Computed values

1. NiRu2Co (#8): SevenNet-l3i5 (machine-learned potential) volume 12.3 Å³ per atom